{"compound": "NbOI2-type monolayer NbOI2", "system": "in a form with no polar shift, on its own relaxed lattice", "method": "r²SCAN+rVV10", "remark": "not checked against measurements", "relative energy (polar phase set to zero) [meV per 8-atom cell]": 8.88}
{"compound": "an NbOI2-type monolayer of NbOCl2", "system": "at +4% biaxial strain, in a form with no polar shift, on the polar form's lattice", "method": "DFT (LDA)", "remark": "not checked against measurements", "relative energy (polar phase set to zero) [meV per 8-atom cell]": 198.62}
{"compound": "single-layer NbOBr2 with the NbOI2-type structure", "system": "at +4% strain along the halogen-bridged axis with the other axis held, in a form with no polar shift, on the polar form's lattice", "method": "HSE06 on r²SCAN+rVV10 geometries", "remark": "not checked against measurements", "relative energy (polar phase set to zero) [meV per 8-atom cell]": 60.42}